1. orthorhombic indium orthotantalate (InTaO4) (Cmmm, no. 65), neutral tantalum monovacancy, 24-atom cell, from the pure elements: HSE06 (remark: doubtful: it includes the strain energy of another functional's geometry) defect formation energy 19.27 eV
2. WRu5Al4 (P4/mmm), (101) surface, 11.7 Å film: r²SCAN+SOC electron work function 3.99 eV
3. Co3Ga2Al (P4/mmm), neutral Al vacancy, 24-atom cell, from the pure elements: HSE06 (remark: doubtful: it includes the strain energy of another functional's geometry) defect formation energy 3.27 eV
4. cubic Cu4AuLa (F-43m, no. 216), neutral lanthanum monovacancy, 24-atom cell, from the pure elements: mBEEF (remark: doubtful: it includes the strain energy of another functional's geometry) defect formation energy 3.42 eV
5. pyrite PdN2 (Pa-3), (110) surface, 5.1 Å film: PBEsol surface energy per unit area -0.40 J m-2
6. trigonal SnAl2Sr3O9 (P-3m1, no. 164): HSE06 formation energy from the elements -2.41 eV per atom
7. hexagonal ordered Si0.5Ge0.5 (P-6m2, no. 187), arsenic-for-germanium substitution (site 1 of 3), 1 in 24: B3PW91 calculated widest gap in the density of states around E_F 0.244 eV, calculated HOMO-LUMO energy gap ΔE_HL 0.000 eV; vs lab value: Si0.5Ge0.5 (alloy, amorphous): optical gap 1.45 eV (film, hydrogenated a-Si,Ge:H, about 50 at.% Ge, glow discharge, Tauc plot)
8. (100) tetragonal In4PtMg surface (I4/mcm, no. 140), 6.9 Å film: r2SCAN calculated VBM–CBM gap 0.00 eV
9. RbKMg2BiSb (Imm2): PBEsol0 calculated VBM–CBM gap 1.90 eV
10. Ni2Ge (P-62m), As substituting for Ge (site 1 of 2), 1 in 9: HISS (remark: doubtful: it relaxed to a cell whose proportions differ from the given one's by over 8%) N(E) within ~0.4 eV of E_F 0.156 states/eV per atom
11. Cd4SeSPo2 (I-4): HSE06 directional harmonic mean hole mass ⟨1/m_h*⟩⁻¹ 0.150 m_0, mixing enthalpy with respect to I-42d Cd2SPo and I-42d Cd2SePo 0.624 meV atom⁻¹
12. monoclinic Cd6SSeTe4 (Cm, no. 8), neutral tellurium monovacancy (site 2 of 4), 24-atom cell, from the pure elements: PET-MAD-S 1.6+D3(BJ) (machine-learned potential) defect formation energy 2.92 eV